Simulation summary

crystal & system & functional & remark & core-level C 1s binding-energy shift (relative to C bonded to 3 F and C in gaseous Hhfac, a mean over 2 such atoms) [eV] & initial-state part of the C 1s shift (relative to C bonded to 3 F and C in gaseous Hhfac, a mean over 2 such atoms) [eV] & final-state (screening) part of the C 1s shift (relative to C bonded to 3 F and C in gaseous Hhfac, a mean over 2 such atoms) [eV] \\
\hline
α-cristobalite SiO$_{2}$(101) with OSiMe3 and OH coverages of 2.4 and 2.4 nm⁻² & C atom (in C5H2F6O2; bonded to 3 F and C; one of 2 alike) of reacted hexafluoroacetylacetone (enol) (turned into C6H5F6O2 (with CH3 from the slab, on Si)), surface concentration Γ = 0.61 nm⁻² & r2SCAN ΔSCF on r2SCAN+rVV10 geometries & not checked against measurements; one of several forms of this termination; other products may be lower & -1.69 & -1.17 & -0.52 \\